{"formula": "Ta4N5", "sg": "I4/m", "case": "H trapped at a vacancy of N, the lowest of the inequivalent N sites, H next to 5 Ta", "xc": "r²SCAN", "lowest of the three local vibrational mode energies of H (host atoms fixed) [meV]": 89, "intermediate ħω of the three localized H modes in a rigid host lattice [meV]": 116, "vibrational quantum hν of H in a rigid host (stiffest of three modes) [meV]": 125}
{"formula": "TiTaN2", "sg": "I41/amd, #141", "case": "H_i, lowest-energy configuration, first shell of H: 2 Ta + 2 Ti + 4 N", "xc": "r²SCAN", "remark": "the real crystal is probably full of vacancies, unlike this ideal one", "lowest of the three local vibrational mode energies of H (host atoms fixed) [meV]": 172, "intermediate ħω of the three localized H modes in a rigid host lattice [meV]": 186, "vibrational quantum hν of H in a rigid host (stiffest of three modes) [meV]": 204}